Compound; System; Functional; Remark; Desorption energy of the gaseous product [eV]
amorphous SiO₂ (4.1 OH/nm²); "etch step (*O)SiF3 + HCl(g) → *OH + SiClF3(g) (HCl breaking the last Si-O back bond; once the site has reacted with 2 HF), at a site where one Si atom starts bonded to F at 1.57, F at 1.57, F at 1.57, O at 1.59 Å, 1.45 nm² cell"; ωB97M-V//r2SCAN+rVV10; "not checked against measurements; a better way to the gas may need less; one patch of a glass that a learned potential made; one site of one small amorphous model; the surface is metastable, as it has a lower form"; 0.36
Si(100)-(2×1):H with one H on each dimer atom; "etch step (*Si)SiI3 + I(g) → *Si• + SiI4(g) (I• breaking the last Si-Si back bond; once the site has reacted with 2 HI), 1.18 nm² cell"; RPBE//r2SCAN+rVV10; "not checked against measurements; its electronic state is in doubt; other bonds change too"; -0.30
hydroxylated monoclinic HfO2(-111), with 2.3 terminal OH and 2.3 bridging OH per nm²; reaction O-H* + Hf(NEtMe)4 → O-Hf(NEtMe)3* + HNEtMe (first ligand exchange), 1.31 nm² cell; RPBE//r2SCAN+rVV10; "not checked against measurements; includes a rearrangement after desorption"; -1.42
β-Si₃N₄(0001) with a mixed termination of 6.0 NH₂ nm⁻² and 6.0 NH nm⁻²; "etch step (*N)2SiF2 + HF(g) + iPrOH(g) → (*N)SiF3 + *NH + CH3(CH(CH3)(OH))(g) (HF breaking the Si-N back bond, with iPrOH as the proton's relay; once the site has reacted with 1 HF; the site also has a dative bond to *NH2), 1.50 nm² cell"; RPBE//r2SCAN+rVV10; "not checked against measurements; a better way to the gas may need less"; 0.04
Cl-covered Si(001)-2×1; "reaction Si2H6(g) + Cl* → SiH3* + SiH3Cl(g) (exchange with a surface group; the two bonds swap partners) at a surface Ge atom next to Ge, 2.36 nm² cell"; HSE06-D3(BJ)//r2SCAN+rVV10; "not checked against measurements; includes a rearrangement after desorption"; -0.07